When a free-standing (001) film of 6 cation layers cut from tetragonal (P42/nmc) HfO2 (indexed on a 3.6 × 3.6 × 5.2 Å cell, with 1 HCl taken up on each face per 25 Å² cell) is calculated with r2SCAN on r2SCAN+rVV10 geometries (remark: not checked against measurements), the energy of the uncleaved crystal above the bulk monoclinic phase (space group P21/c) is 147.5 meV per cation.
When an isolated slab with 8 metal-atom layers built from bulk P42/nmc Hf0.5Zr0.5O2 in the (100) orientation (indexed on a 3.6 × 3.6 × 5.2 Å cell, Hf and Zr in alternate planes, in-plane lattice relaxed, with areas as cut, bare) is calculated with r2SCAN+rVV10 (remark: not checked against measurements), the energy of the uncleaved crystal above the bulk monoclinic phase (space group P21/c) is 94.5 meV per cation.
We ran LDA on r2SCAN+rVV10 geometries on a free-standing (101) film of 8 cation layers cut from polar orthorhombic (Pca21) ZrO2 (polar axis c, with 1 HCl taken up on each face per 37 Å² cell, faces named by its polarization as cut) (remark: not checked against measurements) and found that its energy of the uncleaved crystal above the bulk monoclinic phase (space group P21/c) is 40.1 meV per cation.